{"formula": "MgZn3S4", "sg": "Pm-3m", "xc": "SevenNet-l3i5 (machine-learned potential)", "formation energy from the elements [eV per atom]": -0.7}